ωB97M-V/C-PCM//B3LYP-D4 with no outer waters predicts that the reaction [Cu(H₂O)₆]²⁺ + I⁻ ⇌ [CuI(H₂O)₄]⁺ + 2 H₂O in aqueous solution (remark: the same calculation in ωB97M-V/SMD missed its lab check) has a log10 of the complex formation constant at 25 °C of 5.0. DFT (PBEsol) predicts that ZrO₂ in the tetragonal P42/nmc structure with Gd replacing 18.8% of the cations, charge-balanced by vacancies on 4.69% of the O sites (stress-free, one quasi-random Zr26Gd6O61 cell) (remark: not checked against measurements; the tetragonal cell is distorted, and is tetragonal only on average; nearer to cubic than to tetragonal) has an average high-frequency dielectric constant ε∞ of 5.34. r2SCAN meta-GGA gives an O atom (bonded to 1 In, 1 Ga and 2 Zn; 2.76 Å from the defect) at an O vacancy (charge +2; the missing O was bonded to 1 In, 1 Ga and 2 Zn; nearest metals Zn at 2.1 Å, Zn at 2.3 Å, In at 2.5 Å, Zn at 3.0 Å and Ga at 3.1 Å) in amorphous InGaZnO₄ cooled from the melt at 3 K/ps (remark: not checked against measurements; a learned potential made the glass; includes a lasting rearrangement of the glass; without the cell's charged background, about 0.2 eV higher per unit of positive charge; with the core hole its sign may differ) an initial-state chemical shift of the O 1s binding energy from its mean in the defect-free film of 0.93 eV and an initial-state O 1s core-level binding energy shift relative to the same atom in the defect-free structure of 0.62 eV. transition-state theory on rev-vdW-DF2//r2SCAN+rVV10 predicts that the reaction HfCp(NMe2)3 → Hf(C5H5)(NMe2)2* + NMe2* (HfCp(NMe2)3 = (cyclopentadienyl)tris(dimethylamido)hafnium) at a full inhibitor layer of trimethylamine (bound by NMe3 → C3H8N* + ½ H2; 3.2 per nm²), less one molecule per cell, on bare Ru(0001) (1.57 nm² cell, gas at 10 Pa) (remark: not checked against measurements; an unconfirmed saddle; the inhibitors move aside, over an unknown barrier; with estimated vibrations) has a log10 of the surface reaction rate constant relative to the adsorbed state, k in s⁻¹, T = 250 °C of -10.5. r2SCAN + transition-state theory with a kT/h prefactor predicts that V_O near the SiO₂/4H-SiC interface, polar (0001) and (000-1) faces (5.2 Å into the amorphous SiO2 from interface 1, the Si face, (0001), of 4H-SiC against SiO2, total charge 0, reaction: Si-Si + H2O → Si-OH + H-Si) (remark: one path at one site in one model; not checked against measurements) has a log10 kf (kf in s⁻¹, ZPE-corrected) at 125 °C of -1.4, a log10 kf (kf in s⁻¹, ZPE-corrected) at 400 °C of 4.7, a log10(k_reverse [s⁻¹]) at 125 °C, incl. ZPE of -27.3 and a log10(k_reverse [s⁻¹]) at 400 °C, incl. ZPE of -10.6. HSE06 ΔSCF on r2SCAN geometries predicts that a hydroxyl's O at interstitial H (charge +1) in amorphous Ga2O3 (remark: a learned potential made the glass; some sites include a lasting rearrangement of the glass) has an O 1s ΔBE spread (1σ over 16 sites) of 0.37 eV. ωB97M-V//ωB97X-D3(BJ) predicts that the gas-phase dissociation Fe(dmbd)(CO)2 → Fe(CO)2 + dmbd (dmbd: 2,3-dimethylbutadiene) (remark: not checked against measurements; a ground state's spin is unsure) has a ΔE_diss(0 K) of 1.96 eV. r2SCAN-D4//ωB97X-D3(BJ) predicts that the gas-phase dissociative ionization e⁻ + AlMeF2 → AlF2 + CH3⁺ + 2 e⁻ (remark: not checked against measurements) has a reaction threshold energy from thermochemistry at 0 K of 13.50 eV. HSE06 hybrid DFT gives the point defect Ta_Hf in ferroelectric orthorhombic HfO₂ (net spin 0 μB at charge -3 and 1 μB at charge -4) (remark: such barriers missed their lab check, and real ones can be far lower) a height of the crossing point above the initial-state minimum in the configuration coordinate diagram, electron capture at q = -3 of 0.08 eV and an electron capture barrier from Marcus theory (initial charge state -3) of 0.07 eV. optB88-vdW//rev-vdW-DF2 predicts that atomic N adlayer on Al/Co-terminated CoAl(110) (0.91 nm² cell) (remark: not checked against measurements; the surface itself rearranges) has an adsorbate formation energy averaged over the layer, 11.0 nm⁻², with the chemical potential set by N₂(g) of -0.37 eV and an adsorbate formation energy averaged over the layer, 13.2 nm⁻², with the chemical potential set by N₂(g) of -0.24 eV. optB88-vdW//r2SCAN+rVV10 gives the reaction N-[C3H7Cl2Si]* + Hf(NMe2)4 → N-Hf(NMe2)3* + [C3H7Cl2Si]NMe2 (Hf(NMe2)4 = tetrakis(dimethylamido)hafnium) at a full inhibitor layer of trichloro(propyl)silane (bound by Si(nPr)Cl3 + H* → SiC3H7Cl2* + HCl; 2.6 per nm²), less one molecule per cell, on amorphous Si₃N₄, surface groups: 4.3 NH₂/nm² + 4.3 NH/nm² (1.16 nm² cell) (remark: not checked against measurements; its edge-sharing tetrahedra may be unusually reactive; one patch of a glass that a learned potential made; the separated products may be too high; the slab has a lower form) a ΔE_rxn (separated reactants → separated products) of 0.01 eV. DFT (PBEsol) gives lutetium-doped wurtzite GaN (8.33% of cation sites) ((0001) film at +2% biaxial strain, one quasi-random Ga44Lu4N48 cell, single domain) (remark: the same calculation in r2SCAN+rVV10 missed its lab check) a piezoelectric strain coefficient d33,f of a clamped thin film, normal to the film plane of 4.69 pm/V. r2SCAN+rVV10 gives (In, Cl) co-doped anatase TiO₂ (1 In_Ti + 1 Cl_O in 8 f.u.) (lowest arrangement found, stress-free, space group P1, the ideal anatase cell's axes a ≤ b) (remark: not checked against measurements; functionals give different forms of the anatase cell) a lattice parameter along the a axis of 3.734 angstrom, a b lattice parameter of 4.337 angstrom, a lattice parameter c of 9.341 angstrom, a volume per f.u. of 37.81 Å³ and a largest absolute difference between a cell angle and 90° of 1.3 deg. LAK on r2SCAN geometries predicts that an O atom (neighbours Zn at 2.03 Å (which has 4 O), In at 2.17 Å (5 O), In at 2.31 Å (4 O), In at 2.49 Å (5 O); 3.02 Å from the defect) at an O vacancy (charge +1; the missing O was bonded to 2 In and 1 Zn; nearest metals In at 2.0 Å, Zn at 2.1 Å, In at 2.3 Å, In at 3.1 Å and Zn at 3.8 Å) in amorphous oxide of In and Zn in the atomic ratio 1:1 (remark: a learned potential made the glass; it may ionize in a larger cell; this form is never the stable one in HSE06) has a s-projected atomic spin population (PAW sphere) of 0.007 electrons and a l = 1 projected spin population in the atom's PAW augmentation sphere of 0.060 electrons. r2SCAN-D4//ωB97X-D3(BJ) predicts that the gas-phase ion-pair formation e⁻ + SiPhCl2 → SiCl2⁻ + Ph⁺ + e⁻ (remark: not checked against measurements) has a reaction threshold energy from thermochemistry at 0 K of 9.44 eV. TASK on r2SCAN geometries predicts that Zn-site-doped ZnO (P63mc, [Ge]/([Ge]+[Zn]) = 2.78%, N_Ge = 1.2×10²¹ cm⁻³) (periodic array of neutral dopants, at the undoped r2SCAN lattice, no spin-orbit coupling) (remark: the same calculation in HSE06 missed its lab check) has a calculated electron-induced band gap change in the pristine host (jellium model, equal carrier density) of -0.130 eV, a blue shift of the absorption edge of the undoped host at the same electron concentration in jellium of 1.732 eV, an electron optical effective mass (undoped host, same electron concentration, jellium background) of 0.540 mₑ and an unscreened plasma energy ħω_p of the undoped host at the same electron density in jellium of 2.45 eV.